Simulation summary

A neutral Sr vacancy in Sr2FeNbO6 [P21/c] (40-atom cell) was studied in HSE12 (remark: not the ground state), where its calculated gap between filled and empty levels equals 0.000 eV.